Simulation summary

According to HSE06+D3(BJ), SbNSe [P21/c, #14] (remark: doubtful) has a hole effective mass m_h* harmonically averaged over directions of 0.284 m₀.
At the rVV10 level, Cu2MoSe4 [I-42m] shows a hole effective mass m_h* harmonically averaged over directions of 0.708 m₀, an arithmetic mean of the Voigt and Reuss shear moduli of 17.81 GPa, a Young's modulus (Voigt–Reuss–Hill average) of 44.68 GPa, a C11 of 89.65 GPa and a C12 of 15.17 GPa.